Calculated properties

C₄SiTi₃ (No. 215) by SevenNet-l3i5 (machine-learned potential) (remark: without LO-TO splitting) -> highest optical phonon frequency at Γ 734 cm⁻¹
ordered Sn₀.₅Ge₀.₅Se₀.₅Te₀.₅ (No. 99), ε_[100] = +1.5%, uniaxial by DFT (PBE) -> V/N 30 Å3/atom
MnS (Cmc21) by DFT (PBEsol) -> maximum local spin moment 3.878 μB; vs observed: MnS (α, Fm-3m): ordered moment = 5 μB (for Mn, low temperature, neutron diffraction)
B₂NP (No. 160), -0.8% (112̄0) biaxial strain by DFT-LDA (remark: without LO-TO splitting) -> highest optical phonon frequency at Γ 1034 cm⁻¹